Calculated properties

At the r²SCAN level, NiSb on InAlAs2(110) shows an interface energy of 0.87 J/m².
At the r²SCAN level, the Ga/AlSb(001) metal-semiconductor junction shows an interface energy of 0.37 J/m².
At the r²SCAN level, the Cr3Si/Si(110) metal-semiconductor junction, with interfacial Se shows an interface energy of 1.56 J/m².
According to r²SCAN, the Nb4N5/AlN(10-10) metal-semiconductor junction has an interface energy of 1.81 J/m².
According to r²SCAN, the CoGa/c-BN(110) metal-semiconductor junction has an interface energy of 3.35 J/m².
At the r²SCAN level, the Pd3Sn/c-BN(001) metal-semiconductor junction shows an interface energy of 5.01 J/m².
At the r²SCAN level, the Lu3Si5/AlN(000-1) metal-semiconductor junction shows an interface energy of 1.36 J/m².
At the r²SCAN level, the YS/InGaP2(110) metal-semiconductor junction shows an interface energy of 0.30 J/m².
According to r²SCAN, the VGe2/4H-SiC(0001) metal-semiconductor junction has an interface energy of 2.06 J/m².